Simulation summary

Crystal, Symmetry, Functional, Result
MgAgSn2, P4/mmm, r²SCAN, tin electric field gradient (Vzz) 7.93 ×10²¹ V/m²; ηQ(Sn) 0.40
CoPd6Pt, C2/m, r²SCAN, cobalt electric field gradient (Vzz) 1.90 ×10²¹ V/m²; ηQ(Co) 0.47; magnitude of e²qQ/h at the Co site 19.3 MHz; highest NQR transition frequency for Co 4.05 MHz
Rb5CuO2Te, "P4/mmm, No. 123", r2SCAN+rVV10, copper electric field gradient (Vzz) -10.0 ×10²¹ V/m²; ηQ(Cu) 0.00; magnitude of e²qQ/h at the Cu site 53.4 MHz; highest NQR transition frequency for Cu 26.7 MHz; oxygen electric field gradient (Vzz) 5.59 ×10²¹ V/m²; ηQ(O) 0.00
Nb4WGe3, "I4/mcm, No. 140", r²SCAN, niobium electric field gradient (Vzz) -2.01 ×10²¹ V/m²; ηQ(Nb) 0.20; magnitude of e²qQ/h at the Nb site 15.6 MHz; highest NQR transition frequency for Nb 2.58 MHz; tungsten electric field gradient (Vzz) -22.6 ×10²¹ V/m²; ηQ(W) 0.00
ZnO2, Pa-3, r²SCAN, zinc electric field gradient (Vzz) 0.31 ×10²¹ V/m²; ηQ(Zn) 0.00; magnitude of e²qQ/h at the Zn site 0.925 MHz; highest NQR transition frequency for Zn 0.277 MHz; oxygen electric field gradient (Vzz) 28.6 ×10²¹ V/m²; ηQ(O) 0.00
EuBe3O4, "P-62c, No. 190", r²SCAN, europium electric field gradient (Vzz) -9.45 ×10²¹ V/m²; ηQ(Eu) 0.00; magnitude of e²qQ/h at the Eu site 206 MHz; highest NQR transition frequency for Eu 61.9 MHz
SrAu2P, I-4m2, r²SCAN, strontium electric field gradient (Vzz) -0.29 ×10²¹ V/m²; ηQ(Sr) 0.00; magnitude of e²qQ/h at the Sr site 2.17 MHz; highest NQR transition frequency for Sr 0.361 MHz; phosphorus electric field gradient (Vzz) 1.47 ×10²¹ V/m²; ηQ(P) 0.00
La2YCu2Ga2, "R-3m, No. 166", r²SCAN, copper electric field gradient (Vzz) 5.32 ×10²¹ V/m²; ηQ(Cu) 0.00; magnitude of e²qQ/h at the Cu site 28.3 MHz; highest NQR transition frequency for Cu 14.1 MHz; gallium electric field gradient (Vzz) 6.10 ×10²¹ V/m²; ηQ(Ga) 0.00